amorphous oxide with a metal composition of In:Ga:Zn = 3:1:2, O atom (bonded to 1 In, 1 Ga and 1 Zn; 3.83 Å from the defect) at an O vacancy holding one H (charge -1; as H on metal; the missing O was bonded to 3 In and 1 Zn; nearest metals Zn at 1.7 Å, In at 2.1 Å, In at 2.4 Å, In at 2.5 Å and In at 3.5 Å) by r2SCAN (remark: such values missed their lab check; a learned potential made the glass; it may ionize in a larger cell; metals trap two of the electrons, and in HSE06 such forms are almost never as stable as charge +1; the sign means little, as η is near 1) => C_Q (e²qQ/h) of ¹⁷O 4.91 MHz, ηQ 0.94
polar orthorhombic Hf0.5Zr0.5O2 (space group 29) with cation-site La at 6.25% and compensating O vacancies on 1.56% of the O sublattice, Hf15Zr15La2O63 SQS (one configuration), (111) film strained biaxially by -3%, collective polarization reversal, o-t-o path by r2SCAN+rVV10 (remark: not checked against measurements; the tetragonal structure is distorted; the reversed state isn't stable) => barrier toward the tetragonal phase 12.9 meV per formula unit
the reaction CH3CH(CH2)CH3* → CH3CH(CH)CH3* + H* on Al/Ni-terminated NiAl(110) by optB88-vdW//rev-vdW-DF2 (remark: not checked against measurements) => energy of reaction with all species adsorbed separately 0.38 eV
the reaction Mo(CH3C(CH2)(CH3)N)* → Mo* + CH3C(CH2)(CH3)N* on Mo(321) by rev-vdW-DF2 (remark: this method missed its lab check; an earlier saddle may be higher) => forward activation barrier from the adsorbed reactant 0.76 eV
third transition state in the aqueous cleavage of the Si-N bond of Si(NH2)3-NHSi(OH)3 (a cluster model of silicon nitride) by F⁻, 3 further explicit waters, etchant at 1 mol/L, associative path; at this point: H transfer by ωB97M-V/SMD//B3LYP-D4 => Si–N(leaving group) Wiberg bond index 0.60, IAO charge on the central Si atom 1.77 e, leaving-nitrogen IAO charge -1.07 e
gas-phase reaction TiCl3(NHMe) → TiHCl3 + HN=CH2 by r2SCAN-D4//PBE0-D3(BJ) (remark: not checked against measurements) => reaction enthalpy at 298 K 252.5 kJ mol⁻¹
a-GaZnO (Ga:Zn = 1:1), O atom (bonded to 2 Ga and 1 Zn; 2.84 Å from the defect) at an O vacancy (charge 0; the missing O was bonded to 3 Ga; nearest metals Ga at 1.5 Å, Ga at 1.7 Å, Ga at 2.7 Å, Zn at 3.1 Å and Zn at 3.2 Å) by LAK on r2SCAN geometries (remark: such values missed their lab check; a learned potential made the glass) => C_Q (e²qQ/h) of ¹⁷O 5.47 MHz
NH adsorbed on Sc/Si-terminated ScSi(010) (axes c < a < b) by rev-vdW-DF2 (remark: this method missed its lab check; the program warned about an electronic state) => formation energy referenced to gas-phase NH3 and H2 -0.46 eV
clean GaN(11-20), reaction Sc (adatom) + Ga (top layer) → Sc (top layer) + Ga (adatom) (an adatom's exchange into the top layer), 1.14 nm² cell by HSE06-D3(BJ)//r2SCAN+rVV10 (remark: not checked against measurements) => activation energy from an intermediate 0.16 eV, reverse activation energy 2.03 eV
gas-phase reaction Si(CH3)3(NHSi(CH3)3) + SiH(NH2)3 → SiH(CH3)3 + Si(CH3)3(NHSi(NH2)3), second reactant: a molecular model of a hydride on nitride; surface modeled: silicon nitride by PBE0-D3(BJ)//ωB97X-D3(BJ) (remark: not checked against measurements) => enthalpy of the singlet transition state relative to the separated reactants at 298 K 120.9 kJ mol⁻¹
isolated slab with 6 metal-atom layers built from bulk P21/c ZrO2 in the (110) orientation, unpassivated by r2SCAN+rVV10 (remark: not checked against measurements) => mean effective coordination number CN_eff for cation plane 1 from the top surface and its counterpart from the bottom surface 5.3, mean effective coordination number CN_eff for cation plane 2 from the top surface and its counterpart from the bottom surface 6.5, mean effective coordination number CN_eff for cation plane 3 from the top surface and its counterpart from the bottom surface 6.7
hydroxylated rutile SnO2(110), with 4.7 terminal OH and 4.7 bridging OH per nm², inhibitor layer of butanethiol (bound by BuSH + OH* → C4H9S* + H2O), grafting density 0.8 molecules/nm², 1.29 nm² simulation cell by r2SCAN+rVV10 (remark: this layer may not form) => mean S-Sn bond length to the surface 2.48 Å, mean qB of the largest adsorbed fragment of each molecule -0.42 e, Δμ per cell vs. the uninhibited surface (positive for positive end outward) 0.12 e Å
reaction Rh(CH2CHCHCH2)(Cp)* + O* → Rh(cyclo[CCHCHCHCH])(CH2CHCHCH2)* + OH* on Rh(211) by harmonic transition-state theory on optB88-vdW//rev-vdW-DF2 (remark: the same calculation in rev-vdW-DF2 missed its lab check on barriers; DFT didn't follow the whole path) => log10 k_fwd (s⁻¹ per site, unit coverages) at 200 °C -3.8, log10 k_fwd (s⁻¹ per site, unit coverages) at 300 °C -0.8, log10 k_fwd (s⁻¹ per site, unit coverages) at 400 °C 1.2, log10 of the site-normalized backward rate constant in s⁻¹ at unit coverages, 300 °C -9.3
bcc Mo(211) under a thin melt-quenched MoO2 layer, layer of 41 atoms per nm², mean of 2 samples, 146 Å² surface cell by LAK + Boltzmann transport (remark: the same calculation in r2SCAN missed its lab check; a learned potential made the layer; a lower electronic state was found but not used) => surface diffuseness 1 − p (0 = fully specular) 0.691, resistivity size-effect coefficient per surface, Δρ × t, thick-film limit, average over current directions 8.19 μΩ cm nm, (ρ_film − ρ0)·t/2 for a thick film with two identical surfaces, j ∥ [1-1-1] 6.74 μΩ cm nm, (ρ_film − ρ0)·t/2 for a thick film with two identical surfaces, j ∥ [01-1] 9.64 μΩ cm nm
third intermediate in the aqueous cleavage of the Si-Ge bond of Si(OSiH3)(GeH3)2-GeH3 (a cluster model of SiGe under its native oxide) by HF2⁻, 3 further explicit waters, etchant at 1 mol/L, associative path; at this point: with the bond broken and a new group on the center by ωB97M-V/SMD//B3LYP-D4 => IAO charge on the central Si atom 1.23 e, leaving-germanium IAO charge -0.30 e
hydroxylated m-HfO2 (001) surface, bridging OH density 7.6 nm⁻², following replacement of 5.7 OH nm⁻² by Br, in-plane supercell area: 1.05 nm2 by RPBE//r2SCAN+rVV10 => ΔV_vac relative to the unmodified surface, referenced to the bulk-like potential in the slab interior 1.46 eV
single gas-phase pair of neutral Mo and Lu atoms, lowest-lying state found, unrestricted orbitals by scalar-relativistic LDA (remark: unlike r2SCAN's) => twice the total spin projection (2S_z) at 0.35 Å 3
4H-silicon carbide, complex of N incorporated on the C sublattice and P incorporated on the C sublattice, 4H polytype, charge +1, spin 1/2, on the hexagonal site of C and the hexagonal site of C, about C1 symmetry, nucleus: Si with 3 C at 1.86 to 1.87 Å and 1 N at 1.88 Å, 3.14 Å from the atom with the most spin by HSE06 (remark: sensitive to the k-mesh; rough, as it's sensitive to the k-mesh; the isotropic part lacks core polarization) => ²⁹Si Fermi contact term -21.8 MHz, anisotropic ²⁹Si hyperfine constant b (A∥ = a + 2b) -2.31 MHz
α-cristobalite SiO2 (101) with a trimethylsiloxy grafting density of 2.4 nm⁻² and a surface OH density of 2.4 nm⁻², O atom (in C2H4O2; bonded to H and C) of reacted acetic acid (turned into C3H7O2 (with CH3 from the slab, on Si)), 0.61 nm⁻² coverage by PBEsol ΔSCF on r2SCAN+rVV10 geometries (remark: its lab check passed, but had no case like this; one of several forms of this termination; other products may be lower) => O 1s XPS binding energy referred to the vacuum level of the surface before adsorption and calibrated to a single measured peak 537.54 eV, O 1s core-level shift with respect to the substrate line 0.31 eV
outward diffusion of H at the Al-terminated γ-TiAl(110) surface, indices of the four-atom cell, 1.5 H atoms/nm², from its most stable site up to 2.15 Å deep to that on the surface by rev-vdW-DF2 (remark: not checked against measurements) => overall activation barrier Ea (not ZPE-corrected) 0.46 eV, ZPE(TS) − ZPE(IS) 0.04 eV, pre-exponential factor at 300 °C 5.8e+12 s⁻¹
gas-phase reaction MgCp(NMe2) → MgCp + NMe2 by a collision-limit estimate on ωB97M(2)//PBE0-D3(BJ) (remark: not checked against measurements) => common logarithm of an upper bound on the high-pressure-limit rate constant in s⁻¹ at 200 °C -11.3, common logarithm of an upper bound on the high-pressure-limit rate constant in s⁻¹ at 300 °C -6.0, common logarithm of an upper bound on the high-pressure-limit rate constant in s⁻¹ at 400 °C -2.2
3-atom Pt cluster on the clean buckled-dimer Ge(100)-p(2×2) surface, energetically lowest form found, including reactive binding to the surface by r2SCAN+rVV10 (remark: this method missed its lab check; an atom lies within the surface; it reacts with the surface, and a lower structure may well be missing) => average adatom–adatom binding energy per atom of the cluster, isolated-adatom reference (positive = attractive) 0.85 eV, formation energy per atom relative to the bulk metal 0.11 eV, Eb/n relative to isolated gas-phase atoms (positive = bound) 6.00 eV
Ti-doped polar orthorhombic ZrO2 (Pca2₁) with Ti on 6.25% of cation sites, Zr30Ti2O64 SQS (one configuration), (001) film strained biaxially by +1%, collective polarization reversal, o-t-o path by HSE06 on r2SCAN+rVV10 geometries (remark: not checked against measurements; the tetragonal structure is distorted) => barrier height for polarization switching 18.6 meV per formula unit
regular Hf-O bond near the a-HfO2/a-InGaZn4O7 interface, 0.9 Å into the amorphous HfO2 from interface 1, total charge 0, reaction: Hf-O + H2 → Hf-H + H-O by RPBE (remark: one path at one site in one model; the reactants have a lower arrangement; not checked against measurements) => EIS − E(site⁰) − E(H2, gas) 1.60 eV
cubic Ca6Ag16N (Im-3m), DFT-r2SCAN optimised crystal structure by r2SCAN+SOC + Boltzmann transport with a constant relaxation time (remark: the same calculation in r2SCAN missed its lab check on Hall coefficients for a constant mean free path; the mean Hall coefficient's sign depends on the scattering that is assumed) => weak-field ordinary Hall coefficient at 295 K -0.338 ×10⁻¹⁰ m³/C
borosilicate glass (4 B : 15 Si) with a single Ga interstitial, mean of per-cell minimum-energy sites by PBEsol on r2SCAN geometries (remark: not checked against measurements; the glass is a bond-switching model; inside a band) => charge-state transition level (+3/+1) referenced to the VBM -0.33 eV
Ti(OiPr)4 adsorbed on bare bixbyite In2O3(111), molecular adsorption, coverage 0.56 nm⁻² by r2SCAN+rVV10 => d_min(O_ads-In_surf) 2.24 Å, d_min(Ti_ads-O_surf) 2.02 Å, largest Ti-O bond length change upon adsorption 0.154 Å, largest C-O bond length change upon adsorption 0.028 Å
HfSiO4 with an amorphous structure, reaction Hf-O + H2O → Hf-OH + H-O of one molecule with one Hf-O bond, lowest identified by screening such bonds by rev-vdW-DF2 on r2SCAN+rVV10 geometries (remark: barely checked against measurements; a learned potential made the glass; probably about 0.2 eV too low, to judge by coupled cluster on molecules; the search is unsure in glasses with a metal; the molecule may have easier ways to react; the attacked bond doesn't fully break) => E(TS) − E(free molecule) − E(empty glass) -0.64 eV
hexagonal Co (cobalt) (P63/mmc), relaxed [2-1-10] tensile loading at a fixed hydrostatic pressure of 4 GPa, with the pressurized crystal as the stress and strain reference by PBEsol => lateral strain normal to both the tensile axis and [0001] at 10% elongation -4.6 %
Zn/Nb co-substituted wurtzite GaN with cation-site fractions of 25% Zn and 12.5% Nb, zero stress, one Ga30Zn12Nb6N48 special quasirandom structure (SQS), single-domain by LDA (remark: not checked against measurements) => piezoelectric stress coefficient e33 1.20 C/m², piezoelectric stress coefficient e31 -0.44 C/m², piezoelectric stress coefficient e15 -0.24 C/m², piezoelectric stress constant e31,f of a clamped thin film -0.89 C/m²
the aqueous cleavage of the In-O bond of In(OH)2(H2O)-OSi(OH)3 (a cluster model of a silicate of In) by OH⁻, 3 further explicit waters, etchant at 1 mol/L, hydrolysis by PBE0-D3(BJ)/SMD//B3LYP-D4 (remark: this method missed its lab check; includes the metal's uptake of water; the metal may hold too few waters; forms with a further bridge, which can be much lower, were left out) => Gibbs free energy of the reactant complex relative to the separated reactants at 25 °C -54.9 kJ mol⁻¹, ΔGTS relative to the free reactants for In–O bond scission at 25 °C -35.8 kJ mol⁻¹, free energy of the product complex with respect to the isolated reactants at 25 °C -45.2 kJ mol⁻¹
electron-impact cracking of RhCl(NH2) gas to RhCl⁺ + NH2 + 2e⁻ by CCSD(T)//ωB97X-D3(BJ) (remark: not checked against measurements; a ground state's spin is unsure) => thermodynamic energy threshold E_thr at 0 K 11.51 eV